Computed values

Formula, Space group, System, Method, Remark, Theoretical energy gap [eV], experiment
N4Ru2TaZr, P2/m, -, hybrid DFT (HSE06), -, 0.00, -
B2NiRh2Sc, Cccm, -, DFT-PBEsol, -, 0.00, -
CsF2, I4/mmm, +1.8% shear strain between [110] and [001], r2SCAN+SOC, -, 0.00, -
BrCl5Cs2Pb, I4mm, -, PBE0, -, 2.84, -
CdPb2SnTe4, P4mm, -, TPSS, -, 0.00, -
GaNi2Si, P6_3/mmc, on the lattice of Ni2GaAl, DFT (LDA), -, 0.00, -
rhombohedral bismuth triselenide, -, -3% uniaxial strain along [0001], HSE06+D3(BJ), -, 0.42, "unstrained Bi2Se3 (tetradymite, R-3m): band gap = 0.27 eV (298 K)"
Ba2CoO3, Immm, -, HISS, doubtful, 3.02, -
GaNa2Se6Tl, Cm, -, HISS, -, 1.11, -
Be3MgO4, P6_3mc, -, hybrid DFT (HSE06), -, 7.66, -
Nb4RuV, P4/mmm, -, HSE12s, -, 0.00, -
Br2Cl4HfRb2, I4/m, -, evGW0@r2SCAN, -, 6.94, -
CuLaPdY, F-43m, -, DFT (r2SCAN), -, 0.00, -
cesium hexafluoroosmate(V), R-3m, -, PBEsol+SOC, -, 0.91, -
sodium azide, R-3m, -, r2SCAN+D3(BJ), -, 4.44, -
ZrRuFeSn, F-43m, +1.6% uniaxial strain along [110], DFT (r2SCAN), -, 0.15, -